First-principles data

| Compound | Symmetry | Case | Theory | Remark | Substitution energy E$_{sub}$ [eV] |
|---|---|---|---|---|---|
| Cu$_{4}$Ni$_{3}$Hf$_{2}$ | C2/m, no. 12 | manganese substituting for hafnium, 1 out of 8 | hybrid DFT (HSE06) | doubtful: it includes the strain energy of another functional's geometry | 1.00 |
| In$_{2}$Ag$_{5}$Au | Pbam, no. 55 | cadmium substituting for silver (site 3 of 3), 1 out of 20 | DFT (r2SCAN) | - | 0.05 |
| IrNb | Pmma, no. 51 | zinc substituting for iridium (site 1 of 2), 1 out of 12 | DFT-PBEsol | - | 1.01 |
| Sn$_{2}$Ca$_{6}$NS | Fm$\bar{3}$m, no. 225 | strontium substituting for calcium, 1 out of 18 | DFT (LDA) | doubtful: it includes the strain energy of another functional's geometry | 0.28 |
| HfBe$_{2}$ | P6/mmm, no. 191 | niobium substituting for hafnium, 1 out of 12 | DFT-PBEsol | - | -0.02 |
| CuY$_{2}$Te | P2$_{1}$/m, no. 11 | cobalt substituting for copper, 1 out of 8 | hybrid DFT (HSE06) | doubtful: it includes the strain energy of another functional's geometry | 0.72 |
| PtSn$_{3}$S$_{4}$Se$_{4}$ | Pm, no. 6 | antimony substituting for tin (next to 3 S and 3 Se), 1 out of 6 | DFT (LDA) | doubtful: it includes the strain energy of another functional's geometry | 1.03 |
| Sn$_{3}$Ge$_{8}$Si | Cm, no. 8 | arsenic substituting for germanium (site 8 of 8), 1 out of 24 | optB86b-vdW | doubtful: it includes the strain energy of another functional's geometry | 0.24 |
| Ca3Au2Zn2Sb4 | P-3m1 | Mg substituting for Ca (12-fold site), 1 in 9 | hybrid DFT (HSE06) | doubtful: it includes the strain energy of another functional's geometry | 2.27 |
| Ru$_{2}$LaSrGe$_{2}$ | P4mm, no. 99 | barium substituting for lanthanum, 1 out of 4 | r2SCAN+SOC | doubtful: it includes the strain energy of another functional's geometry | 0.70 |
| ordered In$_{0.2}$Ga$_{0.8}$P$_{0.6}$As$_{0.4}$ | I$\bar{4}$m2, no. 119 | oxygen substituting for arsenic, 1 out of 6 | DFT-PBEsol | - | -1.38 |
| VSi$_{2}$ | I4/mmm, no. 139 | tin substituting for silicon, 1 out of 18 | DFT (LDA) | doubtful: it includes the strain energy of another functional's geometry | 2.00 |
| RuLa$_{2}$BaO$_{6}$ | R$\bar{3}$, no. 148 | europium substituting for lanthanum, 1 out of 8 | DFT-PBEsol | - | 1.10 |
| Sn$_{3}$In | I4/mmm, no. 139 | cadmium substituting for indium, 1 out of 9 | DFT (LDA) | - | 0.21 |
| YCoGe | P4/nmm | Ce substituting for Y, 1 in 8 | MACE-MPA-0 (machine-learned potential) | - | 0.24 |
| AlYC | Cmcm, no. 63 | germanium substituting for aluminum, 1 out of 12 | DFT (LDA) | doubtful: it includes the strain energy of another functional's geometry | 0.61 |
| Sc2Pt5Ge | Pbam | Lu substituting for Sc, 1 in 8 | DFT-PBEsol | - | 0.14 |
| AlCd$_{2}$AgS$_{4}$ | I$\bar{4}$2m, no. 121 | tin substituting for aluminum, 1 out of 4 | SevenNet-0 (machine-learned potential) | - | 1.95 |
| Ni$_{3}$PdSc$_{4}$ | R$\bar{3}$m, no. 166 | gold substituting for palladium, 1 out of 4 | PET-MAD-S 1.6 (machine-learned potential) | - | 0.14 |
| LiBa2CuP2 | P-6m2 | Zn substituting for Li, 1 in 4 | DFT (r2SCAN) | - | 0.64 |
| W$_{3}$TaS$_{2}$Se$_{6}$ | Pmm2, no. 25 | bromine substituting for selenium (site 1 of 3), 1 out of 12 | r2SCAN+rVV10 | - | 0.61 |
| ordered Cd$_{0.5}$Zn$_{0.5}$Se$_{0.875}$Te$_{0.125}$ | P3m1, no. 156 | gallium substituting for cadmium (site 3 of 4), 1 out of 12 | MACE-MPA-0 (machine-learned potential) | - | 0.10 |
| Rh$_{6}$WV | P$\bar{6}$m2, no. 187 | titanium substituting for vanadium, 1 out of 6 | DFT (r2SCAN) | - | -1.10 |
| ordered Sn$_{0.25}$Si$_{0.25}$Ge$_{0.5}$ | P$\bar{4}$m2, no. 115 | gallium substituting for silicon (site 2 of 2), 1 out of 6 | DFT-PBEsol | - | -0.12 |